DFT results

1. H1 I2 K1 (100) (space group No. 140), 11.8 Å thick film: DFT (LDA) (remark: doubtful: it includes the strain energy of another functional's geometry) surface formation energy 0.16 J/m2
2. CdI2-type SiS2, atomically thin sheet, 3 ML: r2SCAN+D3(BJ) (remark: doubtful: two programs disagree under rVV10) hole effective mass (harmonic mean over directions) 0.341 m_0
3. Y9Zn2Ga (space group Cmmm): DFT-r2SCAN enthalpy of formation -0.23 eV atom⁻¹
4. Al1 Au3 Mn2 (space group No. 99): DFT (LDA) density of electronic states g(E) within roughly 0.4 eV on either side of the Fermi level 0.663 states/eV per atom, spin polarization near the Fermi level -50.00 %, maximum site-projected spin moment 3.764 μ_B
5. Cl1 H1 S1 Zr1 (space group No. 160), neutral native Cl interstitial, 28-site supercell, all Δμ = 0 relative to the elemental phases: HSE06+D3(BJ) (remark: doubtful: it includes the strain energy of another functional's geometry) energy of formation 2.93 eV
6. Mo1 Nb1 S1 Se3 (space group No. 25), neutral missing Nb atom (next to 6 Se), 24-atom host supercell: HSE06+D3(BJ) (remark: doubtful: the cell, or its vacuum, may be too small for this result) density of electronic states g(E) within roughly 0.4 eV on either side of the Fermi level 0.275 states/eV per atom
7. Bi2 Ca1 In2 (10-10) (space group No. 194), 8.0 Å thick film: DFT-r2SCAN work function 3.97 eV
8. O6 Sc3 V1 (space group No. 148): r2SCAN+rVV10 maximum site-projected spin moment 1.621 μ_B
9. Co3 Fe1 Ni8 (space group No. 162), substitutional Au impurity at the Ni site (next to 3 Fe and 9 Ni), on 1 of 24 sublattice sites: DFT-r2SCAN cell length a 4.301 angstrom, unit-cell edge length c 8.141 angstrom, average of the 12 shortest interatomic distances from the doping site 2.551 angstrom, atomic volume change ΔΩ/Ω0 2.065 %
10. Co4 Mo1 Ti5 (space group No. 123), neutral missing Ti atom (site 2 of 3), 40-site supercell, all Δμ = 0 relative to the elemental phases: DFT-r2SCAN energy of formation 2.67 eV
11. Al1 Co1 Ge1 (100) (space group No. 129), 11.7 Å thick film: rVV10+SOC density of electronic states g(E) within roughly 0.2 eV on either side of the Fermi level 0.533 states/eV per atom, maximum site-projected spin moment 0.192 μ_B, largest orbital moment magnitude on any atom 0.005 μ_B
12. Sc2 Te3 (100) (space group No. 70), 4.1 Å thick film: HSEsol E_vac − E_CBM 4.01 eV
13. SrCaAu2Ga2 (space group P-3m1): PET-MAD-S 1.6 (machine-learned potential) Hill shear modulus 20.83 GPa, isotropic Young's modulus in the Voigt–Reuss–Hill (VRH) scheme 54.84 GPa, second-order elastic constant C11 120.7 GPa, second-order elastic constant C12 55.91 GPa, second-order elastic constant C13 46.68 GPa, second-order elastic constant C33 37.74 GPa
14. Ag8In3 (space group C2/m), (110) surface, 7.4 Å film: DFT-r2SCAN (remark: doubtful) density of electronic states g(E) within roughly 0.2 eV on either side of the Fermi level 0.377 states/eV per atom
15. In4S3Se2Te (space group Cm): DFT (LDA) density of electronic states g(E) within roughly 0.4 eV on either side of the Fermi level 0.081 states/eV per atom
16. Ba2 Cl2 O2 Zn1 (space group No. 12), neutral missing O atom, 28-atom host supercell: DFT-r2SCAN calculated max. energy gap near EF 2.698 eV, calculated energy gap between occupied and unoccupied states 2.698 eV
17. Ba1 F4 H2 O2 Te1 (space group No. 31): r2SCAN+D3(BJ)-ATM V/N 13.5 A^3/atom
18. Ca2 P1 Pt1 (010) (space group No. 38), 6.4 Å thick film: SevenNet-l3i5 (machine-learned potential) surface formation energy 0.82 J/m2
19. As1 Ca1 Cu1 (space group No. 187): DFT-PBEsol V/N 19.7 A^3/atom
20. ordered Mg0.5Zn0.5La (110) (space group No. 225), 5.4 Å thick film: DFT-HSE06 density of electronic states g(E) within roughly 0.2 eV on either side of the Fermi level 1.098 states/eV per atom
21. ordered Hf0.2Ti0.8C (space group No. 87), neutral missing C atom (next to 1 Hf and 5 Ti), 40-site supercell, all Δμ = 0 relative to the elemental phases: DFT-HSE06 (remark: doubtful: it includes the strain energy of another functional's geometry) energy of formation 0.60 eV
22. Au1 Cu2 Zn1 (space group No. 22): PET-MAD-S 1.6 (machine-learned potential) incompressibility 126 GPa
23. Y3Sc2AlPN5 (space group P1), middle pair: DFT-r2SCAN (remark: doubtful) E_int of the pair (< 0 for attraction) 0.226 eV
24. Cd1 Se4 Sn3 (space group No. 166): DFT-HSE06 calculated energy gap 0.15 eV
25. Co5 Fe2 Si1 (100) (space group No. 55), 7.2 Å thick film: DFT-PBEsol work function 4.34 eV
26. As1 Nb1 Rh1 (space group No. 62): DFT-r2SCAN elastic Debye temperature θD 364.2 K
27. Au6Ag2Zn3 (space group C2/m), (100) surface, 9.2 Å film: DFT-HSE06 work function 4.50 eV
28. Au4 Pt5 (110) (space group No. 139), 12.0 Å thick film: DFT-PBEsol density of electronic states g(E) within roughly 0.2 eV on either side of the Fermi level 1.007 states/eV per atom
29. Al3 Ba3 Ga2 (space group No. 194): rev-vdW-DF2 density of electronic states g(E) within roughly 0.4 eV on either side of the Fermi level 0.468 states/eV per atom
30. ordered W0.5Mo0.5S0.25Te1.75 (space group No. 1), neutral H interstitial, 24-site supercell, all Δμ = 0 relative to the elemental phases: vdW-DF3-opt2 energy of formation 0.41 eV
31. ordered Hg0.25Zn0.75S0.25Te0.75 (010) (space group No. 38), 21.2 Å thick film: DFT-r2SCAN surface formation energy 0.34 J/m2
32. In3Ga5Se4S4 (space group P1): HSE06+D3(BJ) calculated max. energy gap near EF 1.778 eV, calculated energy gap between occupied and unoccupied states 1.778 eV